First-principles data

compound  space group  system  method  remark  result
monoclinic C$_{6}$H$_{8}$N$_{2}$O$_{2}$  P2$_{1}$/c  under 4 GPa  r2SCAN+D3(BJ)  -  min. optical phonon freq. at Γ (imag. as negative) 75.30 cm-1
Ag7Tl  Fm-3m  -  SevenNet-0 (machine-learned potential)  -  min. optical phonon freq. at Γ (imag. as negative) 48.34 cm-1
GaBN2  P3m1  +1% biaxial strain in the (0001) plane  PBEsol  -  min. optical phonon freq. at Γ (imag. as negative) 259.0 cm-1; average electronic part of the relative permittivity 5.466; zero-frequency electronic refractive index (directional average) 2.338; extraordinary minus ordinary refractive index 0.059
hexagonal HoFe3B2  P6/mmm  -  MACE-MPA-0 (machine-learned potential)  -  min. optical phonon freq. at Γ (imag. as negative) 140.4 cm-1
tetragonal CsRb$_{2}$IrO$_{4}$  I$\bar{4}$m2  -  SevenNet-0 (machine-learned potential)  -  min. optical phonon freq. at Γ (imag. as negative) -70.27 cm-1
monoclinic CoPdNi$_{4}$  Pm  -  EAM (force field)  -  min. optical phonon freq. at Γ (imag. as negative) 93.04 cm-1
trigonal Zr$_{2}$N$_{2}$Te  P$\bar{3}$m1  -  PET-OMAD-S (machine-learned potential)  -  min. optical phonon freq. at Γ (imag. as negative) 102.0 cm-1
tetragonal BaMnP  P4/nmm  -  SevenNet-0 (machine-learned potential)  -  min. optical phonon freq. at Γ (imag. as negative) 51.34 cm-1
rhombohedral BaOsF$_{6}$  R$\bar{3}$  -  HSE06  doubtful: the run may have ended in a false, metastable or unconverged electronic or spin state  min. optical phonon freq. at Γ (imag. as negative) -270.8 cm-1
monoclinic Nb$_{2}$Pt$_{2}$S$_{7}$Te  Pm  -  rVV10  -  min. optical phonon freq. at Γ (imag. as negative) -157.9 cm-1
tetragonal Mn$_{2}$Fe$_{3}$Pt$_{2}$Ni$_{3}$  P4/mmm  -  PET-OMat-S (machine-learned potential)  not the ground state  min. optical phonon freq. at Γ (imag. as negative) 48.38 cm-1
cubic Rb$_{2}$InBiBr$_{6}$  Fm$\bar{3}$m  -  PBEsol  -  min. optical phonon freq. at Γ (imag. as negative) -33.18 cm-1; strong-absorption edge at α = 10 × 10⁴ cm⁻¹ 1.324 eV; reflectance (589 nm) 32.78 %; RI at 589 nm 2.557; Im(ñ) at 589 nm 1.601; RI at 193 nm 1.816
tetragonal ScPtNS  P4/mmm  -  PBEsol  -  min. optical phonon freq. at Γ (imag. as negative) -117.5 cm-1; RI at 589 nm 1.910; RI at 193 nm 1.921; Im(ñ) at 193 nm 1.746
cubic CaMgPt$_{4}$  F$\bar{4}$3m  -  SevenNet-0 (machine-learned potential)  -  min. optical phonon freq. at Γ (imag. as negative) 38.24 cm-1
cubic Yb$_{2}$FeH$_{6}$  Fm$\bar{3}$m  -  PET-OMat-S (machine-learned potential)  -  min. optical phonon freq. at Γ (imag. as negative) 117.4 cm-1
rhombohedral Ta$_{4}$Mo  R$\bar{3}$m  -  PET-OMat-S (machine-learned potential)  -  min. optical phonon freq. at Γ (imag. as negative) 113.1 cm-1